{"compound": "ordered Mn2In0.5Al0.5", "space_group": "Cmmm, no. 65", "method": "DFT-HSE06", "remark": "doubtful: it relaxed to a cell whose proportions differ from the given one's by over 8%; without LO-TO splitting", "highest Γ-point phonon frequency [cm⁻¹]": 364}
{"compound": "TiRuRhIn", "space_group": "F-43m, no. 216", "method": "DFT-PBEsol", "near-Fermi-level density of states (DOS, window half-width ≈ 0.2 eV) [states/eV per atom]": 0.150, "Hill-averaged shear modulus GH [GPa]": 94.58, "VRH-averaged elastic modulus E [GPa]": 246.7, "second-order elastic constant C11 [GPa]": 323.9, "second-order elastic constant C12 [GPa]": 152.9, "second-order elastic constant C44 [GPa]": 101.1}